Calculated properties

Y2Te2S (Pmmn, orthorhombic)
functional: r²SCAN+rVV10
crystal density: 4.83 g/cm³
formation energy with respect to competing phases: 23 meV per atom
E_coh per atom: 5.26 eV atom⁻¹

Mg2VSe4F (Pm, monoclinic)
functional: r²SCAN+rVV10
crystal density: 4.68 g/cm³
formation energy with respect to competing phases: 108 meV per atom
density of states at the Fermi level: 0.16 per eV per atom

CrAgAl2 (Pmm2, orthorhombic)
functional: r2SCAN
crystal density: 5.75 g/cm³
formation energy with respect to competing phases: 57 meV per atom
E_coh per atom: 3.49 eV atom⁻¹
density of states at the Fermi level: 0.31 per eV per atom

BiScIrO6 (P42nm)
functional: r²SCAN+rVV10
crystal density: 8.13 g/cm³
formation energy with respect to competing phases: 50 meV per atom
E_coh per atom: 5.27 eV atom⁻¹
density of states at the Fermi level: 0.12 per eV per atom

In3C2 (P-3m1, trigonal)
functional: r2SCAN
crystal density: 6.88 g/cm³
formation energy with respect to competing phases: 854 meV per atom
E_coh per atom: 3.63 eV atom⁻¹
density of states at the Fermi level: 0.06 per eV per atom

Cr2SnSe5 (Fddd, orthorhombic)
functional: r²SCAN+rVV10
crystal density: 5.63 g/cm³
E_coh per atom: 3.73 eV atom⁻¹

Cu3SiTe (P1, triclinic)
functional: r²SCAN+rVV10
crystal density: 6.46 g/cm³
formation energy with respect to competing phases: 43 meV per atom
E_coh per atom: 4.00 eV atom⁻¹
density of states at the Fermi level: 0.21 per eV per atom

Mg4In14Sb17 (P3m1, trigonal)
functional: r²SCAN+rVV10
crystal density: 5.35 g/cm³
formation energy with respect to competing phases: 26 meV per atom
E_coh per atom: 2.84 eV atom⁻¹
density of states at the Fermi level: 0.11 per eV per atom

NbVFeAl5 (I4mm, tetragonal)
functional: r2SCAN
crystal density: 4.73 g/cm³
formation energy with respect to competing phases: 59 meV per atom
E_coh per atom: 4.55 eV atom⁻¹
density of states at the Fermi level: 0.34 per eV per atom

AlTiS3 (Cm)
functional: r²SCAN+rVV10
crystal density: 3.15 g/cm³
formation energy with respect to competing phases: 41 meV per atom
E_coh per atom: 5.00 eV atom⁻¹
density of states at the Fermi level: 0.32 per eV per atom

LaFeSnO5 (C2/c)
functional: r²SCAN+U+rVV10
crystal density: 6.01 g/cm³
formation energy with respect to competing phases: 76 meV per atom

FePdPt2 (P4/mmm)
functional: r2SCAN
crystal density: 15.78 g/cm³
formation energy with respect to competing phases: -6 meV per atom
E_coh per atom: 5.29 eV atom⁻¹
density of states at the Fermi level: 0.74 per eV per atom

BSF (P21, monoclinic), spin-paired calculation
functional: r²SCAN+rVV10
crystal density: 1.95 g/cm³
E_coh per atom: 4.97 eV atom⁻¹

CsMn2SbBr2 (P-1, triclinic)
functional: r2SCAN
crystal density: 4.14 g/cm³
formation energy with respect to competing phases: 81 meV per atom
E_coh per atom: 3.07 eV atom⁻¹
density of states at the Fermi level: 0.11 per eV per atom

Bi2Pd3S6 (C2/m, monoclinic)
functional: r²SCAN+rVV10
crystal density: 6.72 g/cm³
E_coh per atom: 3.76 eV atom⁻¹

Cu2MoO3 (Cm)
functional: r2SCAN
crystal density: 6.62 g/cm³
formation energy with respect to competing phases: 238 meV per atom
E_coh per atom: 4.81 eV atom⁻¹

Bi2ZnO6 (P42/mnm, tetragonal)
functional: r2SCAN
crystal density: 8.35 g/cm³
formation energy with respect to competing phases: 48 meV per atom
E_coh per atom: 3.62 eV atom⁻¹

SrCu2O3 (Cmmm, orthorhombic)
functional: r²SCAN+U
crystal density: 5.50 g/cm³
formation energy with respect to competing phases: 10 meV per atom

SnIr2O6 (Cmmm, orthorhombic)
functional: r²SCAN+rVV10
crystal density: 10.01 g/cm³
formation energy with respect to competing phases: 46 meV per atom
E_coh per atom: 5.24 eV atom⁻¹
density of states at the Fermi level: 0.29 per eV per atom

TaVGe2 (Pbam, orthorhombic)
functional: r2SCAN
crystal density: 10.27 g/cm³
formation energy with respect to competing phases: 81 meV per atom
E_coh per atom: 5.37 eV atom⁻¹
density of states at the Fermi level: 0.50 per eV per atom

Pt3Ge5 (Pnma, orthorhombic)
functional: r2SCAN
crystal density: 10.99 g/cm³
formation energy with respect to competing phases: 19 meV per atom
E_coh per atom: 4.92 eV atom⁻¹
density of states at the Fermi level: 0.38 per eV per atom

NiAs-type FeS
functional: r²SCAN+rVV10
crystal density: 5.05 g/cm³
E_coh per atom: 4.34 eV atom⁻¹
lab value: density 4.83 g/cm³ (troilite, 301 K, X-ray density), cohesive energy 4.14 eV per atom (NiAs type)

BiSnGeO5 (P4/mmm, tetragonal)
functional: r²SCAN+rVV10
crystal density: 6.78 g/cm³
formation energy with respect to competing phases: 317 meV per atom
E_coh per atom: 4.47 eV atom⁻¹
density of states at the Fermi level: 0.09 per eV per atom

NiVTeS3 (P3)
functional: r²SCAN+rVV10
crystal density: 4.90 g/cm³
formation energy with respect to competing phases: 99 meV per atom
E_coh per atom: 4.23 eV atom⁻¹
density of states at the Fermi level: 0.36 per eV per atom